Calculated properties

compound	symmetry	case	method	remark	result
LaYAl2O6	R32, #155	ε_biax = +2.4% in the (0001) plane	PW91	-	theoretical bandgap energy 4.48 eV
CsNbS3	Pm-3m, #221	-	DFT-LDA	-	near-Fermi-level density of states (DOS, window half-width ≈ 0.2 eV) 0.389 states/eV per atom
Tm3CoGe3	Cmcm	-	DFT (PBE)	-	lattice parameter a 4.009 angstrom; b-axis length 10.38 angstrom; lattice parameter c 13.41 angstrom
NbSnS4	Cmmm, #65	-	SCAN	doubtful: it includes the strain energy of another functional's geometry	formation energy -0.65 eV/atom
CsKClI	R3m, #160	shear strain of +2.25% between the [1-100] and [0001] directions	HSE06@PBE	-	theoretical minimum direct band gap 4.704 eV
Sn7MgO8	R3m, #160	-	rev-vdW-DF2	-	D_calc 5.559 g/cm^3; average nearest-neighbor distance ⟨d_NN⟩ 2.177 angstrom; lattice parameter a 3.778 angstrom; lattice parameter c 71.26 angstrom; avg. NN distance at the Mg site (2 neighbors) 2.068 angstrom
KNaH4N2	Pm, #6	-	DFT (PBEsol)	doubtful	reciprocal of the direction-averaged inverse hole effective mass 1.134 m₀
Fe6AgNi	P-6m2, #187	-	DFT (PBEsol)	-	near-Fermi-level density of states (DOS, window half-width ≈ 0.2 eV) 1.519 states/eV per atom; spin polarization around the Fermi energy 15.60 %; maximum atom-resolved spin moment 1.802 μ_B